DFT results

1. AlBN2 (R3m), at 20 GPa: DFT-PBEsol computed smallest direct gap 3.529 eV
2. MgHgZnS3 (Pmm2): optB88-vdW computed smallest direct gap 1.028 eV
3. zincblende GaN, biaxially strained by -2.4% in the (001) plane: DFT-HSE06 computed smallest direct gap 3.089 eV [experiment: unstrained GaN (zincblende, F-43m): band gap = 3.27 eV (direct)]
4. RbCaCl3 (Pm-3m): GW (G₀W₀@HSE06) computed smallest direct gap 8.332 eV